First-principles data

trigonal CsTlTe [P3m1], (11-20) slab, 9.9 Å slab; HSE; surface energy σ 0.12 J m-2
monoclinic AuIn [P2_1/m]; GGA-PBEsol; a 3.599 Å; unit cell dimension b 4.300 Å; unit cell dimension c 5.609 Å; theoretical density 12.65 g/cm³; mean nearest-neighbour distance 2.788 Å; average distance d_avg from In to the 6 nearest atoms 2.889 Å
trigonal Pd3AgCu2 [P-3m1], neutral antisite palladium on the silver sublattice, 54-atom supercell; r²SCAN; density of electronic states g(E) within roughly 0.4 eV on either side of the Fermi level 0.518 states/eV per atom
orthorhombic HfVO4 [Pmmm]; DFT-LDA; magnetization M 0.17 Bohr magnetons per atom
FePdNi2N [P4/mmm], C substituting for N, 1 in 6; r²SCAN; density of electronic states g(E) within roughly 0.4 eV on either side of the Fermi level 0.722 states/eV per atom; electron spin polarization in an energy window around EF -51.53 %; total magnetic moment per cell 25.26 Bohr magnetons; maximum local spin moment 3.058 Bohr magnetons
tetragonal AlBN2 [P-4m2], (100) slab, 12.6 Å slab; GGA-PBEsol; calculated band gap Eg 2.17 eV
tetragonal Sn3AsTe2 [I4/mmm]; r²SCAN; a 4.330 Å; unit cell dimension c 18.76 Å; theoretical density 6.481 g/cm³; mean nearest-neighbour distance 2.946 Å; closest atom–atom distance 2.818 Å
monoclinic Ga2Al4N3P3 [Cm]; HSE; calculated largest energy gap near the Fermi level 1.068 eV; calculated electronic gap between occupied and empty levels 1.068 eV